DFT results

PET-OMat-S (machine-learned potential) predicts that Au2CuAlTe4 (P1) has a shear modulus (Hill average) of 11.24 GPa, a Young's modulus (Hill average) of 31.47 GPa, a highest zone-centre vibration of the computed cell of 285.8 cm⁻¹, an energy relative to the I-42m order of 4.012 meV/atom, a Poisson's ratio (Hill average) of 0.400 and a longitudinal speed of sound in a polycrystal of 3.092 km/s.

SOGGA predicts that CaYPd2Sn2 (P-3m1) has a calculated band gap of 0.00 eV.

r2SCAN predicts that WInO4 (P-3m1) (-3% biaxial strain in the (10-10) plane) (remark: doubtful) has a hole mass (harmonic mean over directions) of 2.916 m_e.

MS-PBEl predicts that Cs2LiYI6 (Fm-3m) (+1% uniaxial strain along [110]) (remark: doubtful) has a mean electron mass of 1.27 electron masses.

r2SCAN predicts that Co3Pt2Pd5 (P4/mmm) has a density of states within about 0.2 eV of the Fermi level of 0.851 states/eV per atom, a spin polarisation near the Fermi level of -61.51 % and a largest spin moment on one atom of 2.280 μB.

LAK predicts that a two-dimensional structure of ScSb3Se4Te2 (uniaxial strain of +3% in the sheet plane, transverse to the shortest primitive vector) (remark: doubtful) has a mean electron mass of 0.22 electron masses.

PBEsol gives Fe3Pt12Al (P4/mmm, no. 123) (remark: not the ground state) a net moment of 0.81 μB per atom.

WC predicts that Mg5Zr4 (I4/mmm, no. 139) (under biaxial strain of -2% in the (110) plane) has a calculated band gap of 0.00 eV.

r2SCAN predicts that Ti3WN6 (Cmc21, no. 36) (with the lattice vectors of Zr3WN6) has a hole mass (harmonic mean over directions) of 1.586 m_e.

HSE06+D3 gives zirconium trisulfide (P21/m, no. 11) (sheared by +4.5% between the [001] and [010] axes) a calculated band gap of 1.97 eV. Measurements on unstrained ZrS3 (ZrSe3 type, P21/m) find an optical gap of 2.2 eV (optical absorption).

MACE-MPA-0 (machine-learned potential) predicts that Au6InO8 (Fm-3m, no. 225) has a lowest optical phonon at the zone centre (negative if imaginary) of 57.17 cm⁻¹.

PBEsol+DMFT predicts that La2NiGa10 (I4/mmm, no. 139) (under biaxial strain of +3% in the (100) plane) has a largest lasting moment of a d shell in the paramagnet of 0.041 μB, a largest instantaneous moment of a d shell of 0.984 μB and a mass enhancement of the quasiparticles of 1.039.